formula  space group  system  method  remark  absolute Seebeck coefficient S(T = 900 K) at doping level N = 1e+18 cm⁻³ [uV/K]  absolute Seebeck coefficient S(T = 900 K) at doping level N = 1e+19 cm⁻³ [uV/K]  absolute Seebeck coefficient S(T = 900 K) at doping level N = 1e+20 cm⁻³ [uV/K]  absolute Seebeck coefficient S(T = 900 K) at doping level N = 1e+21 cm⁻³ [uV/K]
AlGaCa₂O₅  Ima2, orthorhombic  holes in the valence band  HSE06 with spin–orbit coupling  -  689  491  293  110
Lu2CCl2  R-3m  electrons  r²SCAN with spin–orbit coupling  The undoped crystal's own electrons and holes change the coefficient by 10 μV/K or more up to 10¹⁸ per cm³ at 900 K, and the second set's often at heavier doping and lower temperature too. Those values hang on the gap, and on giving electrons and holes the same relaxation time. r2SCAN usually makes a gap too narrow. HSE06 gives these bands a gap of 1.68 eV  -636  -502  -304  -112
Sb₂Se₃ (antimony triselenide)  C2/m, monoclinic  n-type carriers  HSE06 with spin–orbit coupling  -  -416  -399  -220  -64
Ag₂HfP₂O₈  P3̄, trigonal  n-type carriers  HSE06 with spin–orbit coupling  -  -570  -373  -186  -51